First-principles data

## HfZr2O (space group C2/c)
r²SCAN results
current spin polarisation (positive for majority spin): 0.00 %
minimum plasma energy ħω_p over all directions: 1.60 eV
max. eigenvalue of the ωp tensor: 2.65 eV
resistivity scaling figure of merit ρ0 × λ: 39.0 10⁻¹⁶ Ω m²
product of bulk resistivity and mean free path along the most favourable axis: 23.5 10⁻¹⁶ Ω m²
resistivity scaling figure of merit ρ0 × λ (worst axis): 59.4 10⁻¹⁶ Ω m²